Calculated properties

trigonal ordered Si0.125Ge0.875 [P3m1], under uniaxial strain of -4.5% in the [0001] direction by PET-OMAD-S (machine-learned potential) => cell volume per atom 21.8 Å³ per atom
Si3GeO8 [R-3], +1.5% biaxial strain in the (0001) plane by CHGNet 0.3.0 (machine-learned potential) => strain energy 4.632 meV atom⁻¹, mean in-plane stress σ∥ (positive = tensile) 5.522 GPa